DFT results

the gas-phase reaction CH3NH2 → CH3 + NH2 was studied in a collision-limit estimate on ωB97M(2)//PBE0-D3(BJ) with Lindemann falloff (remark: not checked against measurements), where its log10 of an upper bound on the rate constant in s⁻¹ (300 °C, in 100 Pa of N2) equals -16.8. the gas-phase reaction Zn(C2H5)(dmap) → Zn(C2H5) + dmap (dmap: 1-dimethylamino-2-propoxide) was studied in a collision-limit estimate on r2SCAN-D4//PBE0-D3(BJ) with Lindemann falloff (remark: not checked against measurements), where its log10 of an upper bound on the rate constant in s⁻¹ (300 °C, in 100 Pa of N2) equals -13.0.